First-principles data

| formula | symmetry | case | method | remark | result |
|---|---|---|---|---|---|
| YAG (Y3Al5O12) | Ia-3d | interstitial N, in the growth that favours it most, with chemical potentials relative to the elements of -1.03 eV for N | r²SCAN with HSE06 band edges | a lower state may be missing; an unsure finite-size correction; not checked against measurements | ΔE_f(q = +3) with the Fermi energy at the VBM 0.79 eV |
| interstitial F atom at the asymmetric Σ75 interface joining (3 -4 0) and (2 -11 10) faces of fcc Cu grains, 52.2° misorientation | - | site no. 45 of 62 in order of increasing energy from a machine-learning potential, 1.04 solutes per nm² | RPBE | not checked against measurements; the solute changed the boundary's structure | solute energy relative to that at its most favourable site in bulk Cu (negative values indicate a segregation tendency) -0.31 eV |
| Nb3Se4 | P63/m | r2SCAN lattice parameters and atomic positions | LAK + Boltzmann transport with a constant relaxation time | the same calculation in r2SCAN missed its lab check on Hall coefficients for a constant mean free path; the mean Hall coefficient's sign depends on the scattering that is assumed; so anisotropic that a polycrystal's value can lie far from the mean | ordinary Hall effect (OHE) coefficient in a weak a-axis magnetic field at 295 K (negative for electrons) -13.1 ×10⁻¹⁰ m³/C; low-field ordinary Hall coefficient R_H at 295 K for B ∥ c 32.4 ×10⁻¹⁰ m³/C; orientation-averaged normal Hall coefficient at 295 K (low field, negative for n-type conduction) 2.08 ×10⁻¹⁰ m³/C |
| amorphous SiO2 with 4.1 Si-CH3 per nm² | - | band of the umbrella of CH3 bonded to Si (6 modes per cell), cell area 1.5 nm² | rev-vdW-DF2 | not checked against measurements; one small patch, and a learned potential made the glass | integrated IR absorption intensity per cell, polarised along the surface normal 51 km/mol |
| wurtzite ZnO alloyed with Na and In at 4.17% and 4.17% of the cation sites, respectively | - | unstressed, disorder represented by a single Zn44Na2In2O48 quasirandom cell | r²SCAN+rVV10 | not checked against measurements | lattice parameter a 3.254 Å; lattice constant c 5.216 Å |
| the gas-phase protolysis Ru(EtCp)(dmpd) + N2H4 → Ru(NH2NH)(EtCp) + Hdmpd | - | Hdmpd: 2,4-dimethyl-1,3-pentadiene, dmpd: 2,4-dimethylpentadienyl | transition-state theory with Eckart tunneling on ωB97M-V//ωB97X-D3(BJ) | this method missed its lab check on rates | decadic logarithm of the fraction of reactive collisions in the infinite-pressure limit at 100 °C -18.8; decadic logarithm of the fraction of reactive collisions in the infinite-pressure limit at 200 °C -16.0; decadic logarithm of the fraction of reactive collisions in the infinite-pressure limit at 300 °C -14.2; decadic logarithm of the fraction of reactive collisions in the infinite-pressure limit at 400 °C -12.9 |
| Ir(211) with adsorbed CH2C | - | - | optB88-vdW//rev-vdW-DF2 | the same calculation in rev-vdW-DF2 missed its lab check | E_f (vs. CH4(g), H2(g)) 1.41 eV |
| the aqueous cleavage of the Si-Ge bond of SiH(GeH3)F-GeH3 (a cluster model of SiGe) by HF2⁻ | - | 3 further explicit waters, etchant at 1 mol/L, associative path | r²SCAN-D4/SMD//B3LYP-D4 | this method missed its lab check | reactant-complex free energy at 25 °C, referenced to the free reactants 23.1 kJ mol⁻¹; ΔG(INT1, adduct) at 25 °C relative to separated reactants 15.9 kJ mol⁻¹; ΔG(separated reactants → Int2) at 25 °C, with the bond cleaved and a new substituent on the central atom 42.4 kJ mol⁻¹; relative Gibbs energy of TS3 at 25 °C (Si-F bond formation and H transfer, separated reactants = 0) 41.3 kJ mol⁻¹; Gibbs free energy of intermediate 3 (bond cleaved, new group on the central atom) relative to the separated reactants at 25 °C 27.1 kJ mol⁻¹; Gibbs free energy of the fourth transition state (2 H transfers) relative to the separated reactants at 25 °C 23.9 kJ mol⁻¹ |
| O3 on the unhydroxylated, clean rutile SnO2(110) slab | - | non-dissociative adsorption, θ = 0.78 nm⁻² | ωB97M-V//r²SCAN+rVV10 | depends on the slab's thickness | electronic adsorption energy ΔE_ads, exothermic negative -1.04 eV |
| low-density a-InGaZnO4 (ρ = 5.53 g/cm³) | - | O atom (bonded to 2 In and 1 Zn at 1.90 to 2.07 Å), defect-free quenched configuration #8 | HSE06 on r²SCAN geometries | such values missed their lab check; a learned potential made the glass | ¹⁷O QCC (C_Q) 5.46 MHz |
| gas-phase reaction ZnMe(OH) → ZnMe + OH | - | - | a collision-limit estimate on r²SCAN-D4//PBE0-D3(BJ) | not checked against measurements | log10 of an upper bound on the high-pressure rate constant in s⁻¹ at 200 °C -29.1; log10 of an upper bound on the high-pressure rate constant in s⁻¹ at 300 °C -21.1; log10 of an upper bound on the high-pressure rate constant in s⁻¹ at 400 °C -15.4 |
| Ta at the symmetric Σ9 (221)[1-10] tilt GB in Mo (bcc) | - | substituted for Mo, areal solute concentration 1.12 atoms/nm² | r²SCAN + Landauer transport | this method missed its lab check on pure metals' clean boundaries; may not be converged | Δγ_GB (specific resistance change from the clean GB) -0.079 fΩ m²; resistance-area product 0.815 fΩ m²; mean probability of electron backscattering at the interface 49.4 %; specific Landauer conductance (per unit area) 0.6058 ×10¹⁵ S/m² |
| amorphous Al2O3 film surface with an areal OH density of 7.2/nm² | - | reaction O-H* + MoCl5 → O-MoCl4* + HCl at a full inhibitor layer of hexanethiol (bound by HexSH + OH* → C6H13S* + H2O; 4.5 per nm²), 10 Pa gas pressure, 1.11 nm² cell | transition-state theory on r²SCAN+rVV10 | not checked against measurements; from a constrained structure, not a true saddle; one patch of a glass that a learned potential made; the slab has a lower form; with estimated vibrations | log10(r_net / s⁻¹) per site at 250 °C, competing reactions neglected -18.3; log10(r_net / s⁻¹) per site at 400 °C, competing reactions neglected -14.8; log10(r_net / s⁻¹) per site at 550 °C, competing reactions neglected -12.5 |
| C2H2(a) → 2 CH(a) over Ru(10-11) | - | - | optB88-vdW//rev-vdW-DF2 | the same calculation in rev-vdW-DF2 missed its lab check | forward barrier E_a,fwd, referenced to the adsorbed reactant 0.42 eV; transition-state energy referenced to the vapour-phase reactant -2.75 eV |
| bare (001) face of TiSi2 in the C54 structure (Strukturbericht notation) | - | reaction Ru(tmm)(CO)3 → Ru(tmm)(CO)2* + CO* (Ru(tmm)(CO)3 = tricarbonyl(trimethylenemethane)ruthenium) at a full inhibitor layer of pyridine (bound by pyridine → C5H4N* + H*; 3.8 per nm²), 1.57 nm² supercell | r²SCAN+rVV10 | not checked against measurements; the slab has a lower form | reaction energy before product desorption, relative to the separated reactants -0.51 eV |
| 2H-WSe2 | P63/mmc | Br on Se's site, in the growth that favours it most, with chemical potentials relative to the elements of -1.08 eV for Br and -0.92 eV for Se | r²SCAN+rVV10 with HSE06 band edges | not checked against measurements | ΔE_f(q = +1) with the Fermi energy at the VBM 0.81 eV; ΔE_f(q = -1) with the Fermi energy at the VBM 3.59 eV; midgap formation energy 1.56 eV |